With DFT-PBE, we obtain for Al2 Ga1 In1 O6 (R3) an a of 5.083 Å, a c of 13.58 Å, a ρ of 5.485 g/cm³, a ⟨dNN⟩ of 1.939 Å, a smallest first-neighbour distance of oxygen of 1.902 Å and a first-shell O bond distance (max.) of 2.289 Å.
Calculations on Li1 Nb1 O2 (P6_3/mmc) (uniaxial strain ε = -1.2% along [0001]) with DFT-PBEsol yield an a of 2.893 Å, a c of 10.26 Å, a ρ of 5.889 g/cm³, a ⟨dNN⟩ of 2.097 Å, a smallest first-neighbour distance of lithium of 2.089 Å and a first-shell Li bond distance (max.) of 2.089 Å. Measurements on unstrained Li1 Nb1 O2 (hexagonal, P63/mmc) find a = 2.906, c = 10.447 Å (X-ray powder diffraction).